GaIn2N4Sc (#8) by DFT-PBE -> hole conductivity effective mass (directional harmonic mean) 0.535 mₑ
PZT 50/50 (Pb2ZrTiO6) (#123) by mBJ -> hole conductivity effective mass (directional harmonic mean) 0.533 mₑ